Computed values

| formula | system | functional | remark | result |
|---|---|---|---|---|
| a free-standing (001) film of 8 cation layers cut from polar orthorhombic (Pca21) HfO2 | polar axis c, bare, faces named by its polarization as cut | r2SCAN+rVV10 | not checked against measurements; the film left that phase as it relaxed, and what it became depends on the search | mean bond length of oxygen with 2 cation neighbours on the negatively polarised face 2.03 Å; Bader charge averaged over O atoms bound to 2 cations on the face with negative polarization charge -1.28 e; mean bond length of oxygen with 3 cation neighbours on the negatively polarised face 2.04 Å; Bader charge averaged over O atoms bound to 3 cations on the face with negative polarization charge -1.27 e; mean bond length of oxygen with 4 cation neighbours on the negatively polarised face 2.23 Å; Bader charge averaged over O atoms bound to 4 cations on the face with negative polarization charge -1.36 e |
| a free-standing (011) film of 5 cation layers cut from polar orthorhombic (Pca21) ZrO2 | polar axis c, bare | r2SCAN+rVV10 | not checked against measurements; it may have no barrier to the lower form; only metastable | mean bond distance from O to its 2 nearest-neighbor cations at the surface the polarization points toward 2.01 Å; average Bader charge of 2-fold coordinated O on the positive polar surface -1.28 e; mean bond distance from O to its 3 nearest-neighbor cations at the surface the polarization points toward 2.16 Å; average Bader charge of 3-fold coordinated O on the positive polar surface -1.33 e |
| a free-standing (010) film of 2 cation layers cut from monoclinic (P21/c) Hf0.5Zr0.5O2 | Hf and Zr in alternate planes, bare | r2SCAN+rVV10 | not checked against measurements; it may have no barrier to the lower form; only metastable | average M–O_2c bond length at the lower-vacuum-level surface 1.98 Å; average Bader charge QB of oxygen with 2 neighbouring cations at the face where the vacuum level is lower -1.21 e; average M–O_3c bond length at the lower-vacuum-level surface 2.14 Å; average Bader charge QB of oxygen with 3 neighbouring cations at the face where the vacuum level is lower -1.35 e |
| isolated slab of 8 cation layers cleaved from bulk brookite TiO₂ parallel to (100) | indexed on a 9.2 × 5.4 × 5.1 Å cell, bare | r2SCAN+rVV10 | not checked against measurements | average bond length of 2-fold coordinated surface O 1.83 Å; Bader partial charge averaged over surface oxygen atoms bridging 2 cations -1.07 e; average bond length of 3-fold coordinated surface O 1.95 Å; Bader partial charge averaged over surface oxygen atoms bridging 3 cations -1.17 e |